Simulation summary

HfO2 on SiO2/Si(001), O atom (bonded to 3 Hf at 2.01 to 2.11 Å; 2.5 Å from the defect's centre; 4.5 Å into the amorphous HfO2 from the SiO2/HfO2 interface nearest the channel's upper face) at an O vacancy (charge 0; 3.5 Å into the amorphous HfO2 from the SiO2/HfO2 interface nearest the channel's upper face) in a stack by PBEsol ΔSCF on HSE06 geometries (remark: atoms' shifts narrowly missed their lab check; one small model of the interface; without the defect, a final state kept from drawing electrons into an empty level; a final state kept from drawing electrons into an empty level) → core-level O 1s binding-energy shift (relative to the same atom without the defect) 0.07 eV, initial-state part of the O 1s shift (relative to the same atom without the defect) 0.15 eV, final-state (screening) part of the O 1s shift (relative to the same atom without the defect) -0.08 eV
amorphous indium gallium zinc oxide with an atomic ratio of In:Ga:Zn = 2:3:1, O atom (of a hydroxyl; neighbours Ga at 1.93 Å (which has 5 O), In at 2.14 Å (6 O); H at 0.977 Å; 0.98 Å from the defect) at interstitial H (charge -1; as a hydroxyl; nearest metals In at 2.6 Å, Ga at 2.6 Å, In at 2.7 Å, Ga at 2.8 Å and In at 2.8 Å) by LAK ΔSCF on r²SCAN geometries (remark: a learned potential made the glass; metals trap two of the electrons, and in HSE06 such forms are almost never as stable as charge +1; includes a lasting rearrangement of the glass; without the cell's charged background, about 0.2 eV higher per unit of positive charge) → core-level O 1s binding-energy shift (relative to its element's mean in the defect-free film) 0.55 eV
amorphous indium gallium zinc oxide with an atomic ratio of In:Ga:Zn = 3:1:1, O atom (neighbours Ga at 1.84 Å (which has 4 O), Ga at 1.98 Å (5 O), In at 2.14 Å (6 O); 2.47 Å from the defect) at interstitial H (charge -1; as H on metal; nearest metals Ga at 1.8 Å, In at 1.9 Å, Zn at 3.0 Å, In at 3.4 Å and In at 3.4 Å) by LAK ΔSCF on r²SCAN geometries (remark: not checked against measurements; a learned potential made the glass; usually not the lowest form at this charge; without the cell's charged background, about 0.2 eV higher per unit of positive charge) → core-level O 1s binding-energy shift (relative to its element's mean in the defect-free film) -0.09 eV
monoclinic HfO2, titanium–carbon defect pair (TiHf–CO), charge +2, on the O site with 3 Hf at 2.04 to 2.14 Å, atom: O with 1 C at 1.50 Å, 2 Hf at 2.18 to 2.19 Å and 1 Ti at 2.32 Å, 1.5 Å from the defect by PBEsol ΔSCF on r²SCAN geometries (remark: such values missed their lab check) → core-level O 1s binding-energy shift (relative to the same site in the perfect crystal) 1.79 eV, core-level O 1s binding-energy shift (relative to the mean over O's sites in the perfect crystal) 1.56 eV